First-principles data

When Hg₂BeTe₃ (space group Cmc2₁) (temperature: 300, mass of: Hg, mass: 112.4) is calculated with Boltzmann equation in r²SCAN, with Hg's mass set to 112.4, the relative coherence contribution to the lattice thermal conductivity at 300 K (BTE, r2SCAN, one element's mass changed) is 9.89 %, the 4-phonon to total scattering rate ratio τ_4ph⁻¹/τ_tot⁻¹ for heat-carrying modes with one element's mass rescaled (phonon BTE, r2SCAN, 300 K) is 30.4 %, the phonon MFP at 50% κL accumulation at 300 K from the r2SCAN BTE with the atomic mass of one element modified is 65.5 nm, the lattice thermal conductivity along the a axis at 300 K from the Boltzmann transport equation in r2SCAN with the atomic mass of one element changed is 0.93 W/(m K), the κL along b at 300 K (r2SCAN, phonon BTE, modified mass for one element) is 1.06 W/(m K) and the lattice thermal conductivity along the c axis at 300 K (BTE, r2SCAN, one element's mass modified) is 1.17 W/(m K).
We ran Boltzmann equation in r²SCAN, with Al's mass set to 69.7 on Al₂AsP (space group R3m) (temperature: 300, mass of: Al, mass: 69.7) and found that its relative coherence contribution to the lattice thermal conductivity at 300 K (BTE, r2SCAN, one element's mass changed) is 0.17 %, its 4-phonon to total scattering rate ratio τ_4ph⁻¹/τ_tot⁻¹ for heat-carrying modes with one element's mass rescaled (phonon BTE, r2SCAN, 300 K) is 8.3 %, its phonon MFP at 50% κL accumulation at 300 K from the r2SCAN BTE with the atomic mass of one element modified is 308.8 nm, its lattice thermal conductivity along the a axis at 300 K from the Boltzmann transport equation in r2SCAN with the atomic mass of one element changed is 48.89 W/(m K), its κL along b at 300 K (r2SCAN, phonon BTE, modified mass for one element) is 48.89 W/(m K) and its lattice thermal conductivity along the c axis at 300 K (BTE, r2SCAN, one element's mass modified) is 44.22 W/(m K).
When LiTlPbO₄ (space group Imma) (temperature: 300, mass of: Tl, mass: 114.8) is calculated with Boltzmann equation in r²SCAN, with Tl's mass set to 114.8, the relative coherence contribution to the lattice thermal conductivity at 300 K (BTE, r2SCAN, one element's mass changed) is 12.94 %, the 4-phonon to total scattering rate ratio τ_4ph⁻¹/τ_tot⁻¹ for heat-carrying modes with one element's mass rescaled (phonon BTE, r2SCAN, 300 K) is 14.0 %, the phonon MFP at 50% κL accumulation at 300 K from the r2SCAN BTE with the atomic mass of one element modified is 12.0 nm, the lattice thermal conductivity along the a axis at 300 K from the Boltzmann transport equation in r2SCAN with the atomic mass of one element changed is 3.93 W/(m K), the κL along b at 300 K (r2SCAN, phonon BTE, modified mass for one element) is 2.98 W/(m K) and the lattice thermal conductivity along the c axis at 300 K (BTE, r2SCAN, one element's mass modified) is 3.16 W/(m K).
When Ga₂TeS₂ (space group I4₁md) (temperature: 300, mass of: Ga, mass: 114.8) is calculated with Boltzmann equation in r²SCAN+rVV10, with Ga's mass set to 114.8, the relative coherence contribution to the lattice thermal conductivity at 300 K (BTE, r2SCAN, one element's mass changed) is 1.81 %, the 4-phonon to total scattering rate ratio τ_4ph⁻¹/τ_tot⁻¹ for heat-carrying modes with one element's mass rescaled (phonon BTE, r2SCAN, 300 K) is 11.7 %, the phonon MFP at 50% κL accumulation at 300 K from the r2SCAN BTE with the atomic mass of one element modified is 128.0 nm, the lattice thermal conductivity along the a axis at 300 K from the Boltzmann transport equation in r2SCAN with the atomic mass of one element changed is 4.24 W/(m K), the κL along b at 300 K (r2SCAN, phonon BTE, modified mass for one element) is 4.24 W/(m K) and the lattice thermal conductivity along the c axis at 300 K (BTE, r2SCAN, one element's mass modified) is 4.38 W/(m K).